Li interstitial in a-Al2O3 (charge: +1, configurational average over supercells) was studied in RPA on r²SCAN's orbitals (remark: not checked against measurements; a learned potential made the glass; from 1 of 4 cells), where its change from r2SCAN in the barrier to migrate 10 Å from the lowest site equals 0.03 eV.

Within RPA on r²SCAN's orbitals, an extra K atom in hydrogenated amorphous silicon carbide (SiC:H) with 42% H (charge: +1, configurational average over supercells) (remark: not checked against measurements; the glass is a bond-switching model; from 1 of 3 cells) is found to have a change from r2SCAN in the barrier to migrate 10 Å from the lowest site of -0.09 eV.

Na interstitial in a-TiO2 (charge: +1, configurational average over supercells) was studied in RPA on r²SCAN's orbitals (remark: not checked against measurements; a learned potential made the glass; from 1 of 3 cells), where its change from r2SCAN in the barrier to migrate 10 Å from the lowest site equals 0.00 eV.

an extra Al atom in densified amorphous SiO2 (charge +1, mean over cells) was studied in RPA on r²SCAN's orbitals (remark: not checked against measurements; the glass is a bond-switching model; from 1 of 2 cells), where its change from r2SCAN in the barrier to migrate 10 Å from the lowest site equals 0.12 eV.

Within RPA on r²SCAN's orbitals, Cu interstitial in a-Si4O5N2 (charge: +1, configurational average over supercells) (remark: not checked against measurements; a learned potential made the glass; from 1 of 2 cells) is found to have a change from r2SCAN in the barrier to migrate 10 Å from the lowest site of -0.11 eV.

a single Cu interstitial in borosilicate glass containing four B per 15 Si atoms (charge: +1, configurational average over supercells) was studied in RPA on r²SCAN's orbitals (remark: not checked against measurements; the glass is a bond-switching model; from 1 of 2 cells), where its change from r2SCAN in the barrier to migrate 10 Å from the lowest site equals 0.03 eV.

Within RPA on r²SCAN's orbitals, an interstitial K atom in hydrogenated amorphous carbon (a-C:H) containing 36 at.% H (charge: +1, configurational average over supercells) (remark: not checked against measurements; the glass is a bond-switching model; a lower path may be missing; from 1 of 2 cells) is found to have a change from r2SCAN in the barrier to migrate 10 Å from the lowest site of 0.01 eV.

Within RPA on r²SCAN's orbitals, an extra Na atom in amorphous Al2O3 (charge +1, mean over cells) (remark: not checked against measurements; a learned potential made the glass; a lower path may be missing; from 1 of 4 cells) is found to have a change from r2SCAN in the barrier to migrate 10 Å from the lowest site of 0.11 eV.

an extra K atom in hydrogenated amorphous silicon nitride (SiN:H) with 20% H (charge +1, mean over cells) was studied in RPA on r²SCAN's orbitals (remark: not checked against measurements; the glass is a bond-switching model; the guest binds to a flaw of the glass in some cells; from 1 of 4 cells), where its change from r2SCAN in the barrier to migrate 10 Å from the lowest site equals -0.08 eV.

Cu dissolved interstitially in amorphous silicon nitride SiN:H with 20% H (charge: +1, configurational average over supercells) was studied in RPA on r²SCAN's orbitals (remark: not checked against measurements; the glass is a bond-switching model; the guest binds to a flaw of the glass in some cells; from 1 of 4 cells), where its change from r2SCAN in the barrier to migrate 10 Å from the lowest site equals 0.05 eV.

Cu interstitial in a-Hf2Si2O5N2 (charge: +1, configurational average over supercells) was studied in RPA on r²SCAN's orbitals (remark: not checked against measurements; a learned potential made the glass; from 1 of 2 cells), where its change from r2SCAN in the barrier to migrate 10 Å from the lowest site equals 0.00 eV.

one K atom dissolved in the fluorosilicate dielectric (SiOF) with 7% F (charge: +1, configurational average over supercells) was studied in RPA on r²SCAN's orbitals (remark: not checked against measurements; the glass is a bond-switching model; from 1 of 3 cells), where its change from r2SCAN in the barrier to migrate 10 Å from the lowest site equals -0.03 eV.

Within RPA on r²SCAN's orbitals, Na interstitial in a-La2O3 (charge: +1, configurational average over supercells) (remark: not checked against measurements; a learned potential made the glass; a lower path may be missing; from 1 of 3 cells) is found to have a change from r2SCAN in the barrier to migrate 10 Å from the lowest site of 0.20 eV.

Within RPA on r²SCAN's orbitals, Na interstitial in a-Ta2O5 (charge: +1, configurational average over supercells) (remark: not checked against measurements; a learned potential made the glass; from 1 of 3 cells) is found to have a change from r2SCAN in the barrier to migrate 10 Å from the lowest site of 0.02 eV.

an extra Na atom in amorphous Si4O5N2 (charge +1, mean over cells) was studied in RPA on r²SCAN's orbitals (remark: not checked against measurements; a learned potential made the glass; from 1 of 2 cells), where its change from r2SCAN in the barrier to migrate 10 Å from the lowest site equals 0.00 eV.

amorphous SiOₓ (x = 1.5) containing one interstitial Cu atom (charge: +1, configurational average over supercells) was studied in RPA on r²SCAN's orbitals (remark: not checked against measurements; the glass is a bond-switching model; from 1 of 2 cells), where its change from r2SCAN in the barrier to migrate 10 Å from the lowest site equals -0.14 eV.

Within RPA on r²SCAN's orbitals, Li interstitial in a-ZrSiO4 (charge: +1, configurational average over supercells) (remark: not checked against measurements; a learned potential made the glass; from 1 of 2 cells) is found to have a change from r2SCAN in the barrier to migrate 10 Å from the lowest site of 0.01 eV.

Within RPA on r²SCAN's orbitals, interstitial Na in amorphous SiOCN containing 11% H (charge: +1, configurational average over supercells) (remark: not checked against measurements; the glass is a bond-switching model; from 1 of 3 cells) is found to have a change from r2SCAN in the barrier to migrate 10 Å from the lowest site of 0.01 eV.

an extra Cu atom in amorphous SiO2 of ordinary density, built by bond switching (charge +1, mean over cells) was studied in RPA on r²SCAN's orbitals (remark: not checked against measurements; the glass is a bond-switching model; from 1 of 2 cells), where its change from r2SCAN in the barrier to migrate 10 Å from the lowest site equals 0.05 eV.

Within RPA on r²SCAN's orbitals, an extra K atom in H-free amorphous silicon oxycarbide with 9% C (charge: +1, configurational average over supercells) (remark: not checked against measurements; the glass is a bond-switching model; a lower path may be missing; from 1 of 3 cells) is found to have a change from r2SCAN in the barrier to migrate 10 Å from the lowest site of 0.03 eV.

Within RPA on r²SCAN's orbitals, an interstitial Na atom in phosphosilicate glass with P/Si ratio 1/8 (charge: +1, configurational average over supercells) (remark: not checked against measurements; the glass is a bond-switching model; from 1 of 3 cells) is found to have a change from r2SCAN in the barrier to migrate 10 Å from the lowest site of 0.00 eV.

Within RPA on r²SCAN's orbitals, Li interstitial in a-Na2Si2O5 (charge: +1, configurational average over supercells) (remark: not checked against measurements; a learned potential made the glass; from 1 of 2 cells) is found to have a change from r2SCAN in the barrier to migrate 10 Å from the lowest site of -0.04 eV.

Within RPA on r²SCAN's orbitals, an extra Na atom in ordinary-density amorphous SiO2 built by bond switching (charge: +1, configurational average over supercells) (remark: not checked against measurements; the glass is a bond-switching model; from 1 of 2 cells) is found to have a change from r2SCAN in the barrier to migrate 10 Å from the lowest site of 0.01 eV.

Within RPA on r²SCAN's orbitals, Na interstitial in a-WO3 (charge: +1, configurational average over supercells) (remark: not checked against measurements; a learned potential made the glass; from 1 of 2 cells) is found to have a change from r2SCAN in the barrier to migrate 10 Å from the lowest site of -0.03 eV.